Computed values

Q: What does r2SCAN+rVV10 with HSE06 band edges give for In(101)/ZnO(11$\bar{2}$0)?
A: The φ$_{Bn}$ is -0.04 eV.
When In on ZnO is measured, the Schottky barrier for electrons is 0.3 eV (300 K, n-type, highest reported value).

Task: estimate the r2SCAN result for a Nb/3C-SiC(110) Schottky contact.
Answer: interfacial energy γ 1.52 J/m²

Q: What does r2SCAN give for a ZrMo$_2$/SiGe(110) Schottky contact?
A: The interfacial energy γ is 0.08 J/m².

Task: estimate the r2SCAN+rVV10 result for Ti$_2$O$_3$(01$\bar{1}$2) [R$\bar{3}$c] on a ZnSnF$_6$(01$\bar{1}$2) [R$\bar{3}$] substrate.
Answer: minimum interfacial distance 1.83 Å and interface dipole barrier -4.04 eV

Task: estimate the r2SCAN+rVV10 result for W(110) on Ca-ended CaZrO3(010) (orthorhombic perovskite structure) (remark: this method failed a lab check: a work of adhesion's change between two substrates).
Answer: work of separation 1.48 J/m², min(W$_{sep}$, 2γ_metal) 1.48 J/m² and contact angle 128 °

Task: estimate the r2SCAN with HSE06 band edges result for a RhSb/β-Ga$_2$O$_3$(100) Schottky contact (remark: this method failed its lab check).
Answer: φ$_{Bn}$ 1.06 eV and φ$_{Bp}$ 3.13 eV

Task: estimate the r2SCAN+rVV10 result for Mo(110)/SnO(001).
Answer: separation between the metal and substrate slabs 2.40 Å

Q: What does r2SCAN+rVV10 give for TaC(100) [Fm$\bar{3}$m] on a SnS(100) [Pnma] substrate (remark: this method failed a lab check: work of separation)?
A: The work of separation is 0.73 J/m².

Task: estimate the r2SCAN+rVV10 result for TiGe$_2$(010) [Fddd] on a Bi$_4$Se$_3$(0001) [R$\bar{3}$m] substrate.
Answer: work of separation 0.61 J/m², minimum interfacial distance 2.87 Å and work function of the film minus that of the substrate 0.23 eV

Q: What does r2SCAN+rVV10 give for GaGeTe(0001) [R$\bar{3}$m] on a KYS$_2$(0001) [R$\bar{3}$m] substrate?
A: The work of separation is 0.21 J/m², the minimum interfacial distance is 3.74 Å and the interface dipole barrier is 1.79 eV.

Q: What does HSE06 give for the ZnSnAs$_2$(100) [I$\bar{4}$2d]/CuBr(100) [F$\bar{4}$3m] heterojunction, lattice match 2 (remark: not checked against measurements)?
A: The valence-band edge of the film above that of the substrate is 1.00 eV and the conduction-band edge of the film above that of the substrate is -0.51 eV.

Q: What does r2SCAN+rVV10 give for YH$_2$(111) [Fm$\bar{3}$m] on a BaPdS$_2$(110) [Cmcm] substrate?
A: The minimum interfacial distance is 2.65 Å and the interface dipole barrier is -0.01 eV.

Task: estimate the r2SCAN+rVV10 result for Nb$_4$N$_5$(100) [I4/m] on a HfSiO$_4$(101) [I4$_1$/amd] substrate (remark: this method failed a lab check: work of separation).
Answer: work of separation 1.59 J/m²

Q: What does r2SCAN+rVV10 give for GeTe(11$\bar{2}$0) [R3m] on an AgGaTe$_2$(110) [I$\bar{4}$2d] substrate?
A: The work of separation is 0.68 J/m², the minimum interfacial distance is 2.64 Å and the interface dipole barrier is 0.05 eV.

Q: What does r2SCAN with HSE06 band edges give for Nb3In on Ge(110) (remark: this method failed its lab check)?
A: The φ$_{Bn}$ is 0.52 eV and the φ$_{Bp}$ is 0.14 eV.

Task: estimate the r2SCAN+rVV10 result for Ni(001) on LiCl(110) (rock salt structure) (remark: this method failed a lab check: a work of adhesion's change between two substrates).
Answer: work of separation 0.82 J/m², min(W$_{sep}$, 2γ_metal) 0.82 J/m² and contact angle 136 °

Task: estimate the r2SCAN+rVV10 result for SnSe$_2$(0001) [P$\bar{3}$m1] on a RbYS$_2$(11$\bar{2}$0) [R$\bar{3}$m] substrate.
Answer: work of separation 0.33 J/m², minimum interfacial distance 3.18 Å and interface dipole barrier 0.88 eV

Q: What does r2SCAN give for MoTi on amorphous Al2O3 (remark: a learned potential made the glass; this method failed a lab check: effective work function on HfO₂)?
A: The effective gate work function φ$_m$,eff is 3.806 eV.

Q: What does r2SCAN+rVV10 give for Ag(111) on YF3(111) (β-YF3 structure)?
A: The separation between the metal and substrate slabs is 2.18 Å.

Q: What does a dielectric-dependent hybrid + spin-orbit coupling give for the interface of β-Al$_{1.25}$In$_{0.5}$Ga$_{0.25}$O$_3$ with β-Ga$_2$O$_3$ on a ($\bar{2}$01) β-Al$_{1.25}$In$_{0.5}$Ga$_{0.25}$O$_3$ substrate?
A: The conduction-band edge of the second layer above that of the first layer is -0.687 eV, the calculated E$_g$(first layer) is 5.589 eV and the calculated E$_g$(second layer) is 4.957 eV.

Q: What does r2SCAN+rVV10 give for Ti$_6$Ge$_5$(011) [Ibam] on a NiAl(110) [Pm$\bar{3}$m] substrate?
A: The work of separation is 2.91 J/m², the minimum interfacial distance is 2.30 Å and the work function of the film minus that of the substrate is -1.11 eV.

Task: estimate the HSE06 result for In in place of Ge at the interface of GeO2 on Ge(001) (1.55×10¹⁴ per cm²) (remark: a nearly equal site gives another shift; a lone dopant may differ; an idealized interface; this method failed its lab check).
Answer: segregation energy from bulk Ge -0.19 eV

Task: estimate the r2SCAN+rVV10 result for La$_2$Hf$_2$O$_7$(110) [Fd$\bar{3}$m] on a LaAlO$_3$(10$\bar{1}$4) [R$\bar{3}$c] substrate.
Answer: work of separation 1.04 J/m², minimum interfacial distance 2.04 Å and interface dipole barrier -0.67 eV

Task: estimate the r2SCAN with HSE06 band edges result for an Y/Ga$_2$AsP(110) Schottky contact (remark: this method failed a lab check: a barrier's change between two contacts on one III–V crystal; this method failed a lab check: a barrier's change between two nitrides or other such compounds on Si or Ge).
Answer: φ$_{Bn}$ 1.15 eV and φ$_{Bp}$ 0.65 eV

Q: What does r2SCAN+rVV10 give for the 1L-arsenene/Au(111) interface?
A: The W$_{ad}$ (unrelaxed) is 0.913 J/m², the sheet-to-surface distance is 2.536 Å, the contact work function is 5.164 eV and the vacuum level shift on adding the 2D layer is -0.794 eV.

Task: estimate the r2SCAN+rVV10 result for InSe(0001) [R3m] on a HfS$_2$(0001) [P$\bar{3}$m1] substrate.
Answer: work of separation 0.22 J/m², minimum interfacial distance 3.50 Å and interface dipole barrier -0.01 eV

Q: What does r2SCAN+rVV10 with HSE06 band edges give for WS$_2$(0001) [P6$_3$/mmc] with a ScGe(010) [Cmcm] overlayer (remark: this method failed a lab check: a barrier's change between two metals on one substrate)?
A: The φ$_{Bn}$ is 0.42 eV and the φ$_{Bp}$ is 1.08 eV.

Task: estimate the r2SCAN+rVV10 with HSE06 band edges result for P63/mmc VP(10-10) on P-3m1 CaMg2Sb2(10-11) (remark: this method failed a lab check: a barrier's change between two metals on one substrate).
Answer: φ$_{Bn}$ 0.72 eV and φ$_{Bp}$ 0.46 eV

Task: estimate the dielectric-dependent PBE0 result for a MgN$_{0.1}$O$_{0.86}$ gate dielectric on Si (remark: a learned potential made the glass; this method failed its lab check).
Answer: calculated energy gap of the insulator 4.185 eV

Q: What does r2SCAN with hybrid band edges give for amorphous Si1O0.8N0.8 on GaN (remark: a learned potential made the glass)?
A: The VBO (barrier for holes from the semiconductor into the insulator) is 0.06 eV.

Task: estimate the r2SCAN+rVV10 with HSE06 band edges result for CoAl(110)/LiF(110).
Answer: φ$_{Bn}$ 5.81 eV

Task: estimate the r2SCAN result for Re on Cd2SeTe(001).
Answer: interfacial energy γ 1.49 J/m²